Compound, Space group, Method, Reflectance (450 nm) [%], Reflectance (550 nm) [%], Reflectance (633 nm) [%], Reflectance (650 nm) [%]
La2YIn, I4/mmm, r²SCAN, 64, 63, 62, 62
tetragonal LaMgAu₂Zn, I-4m2, r²SCAN, 49, 63, 63, 65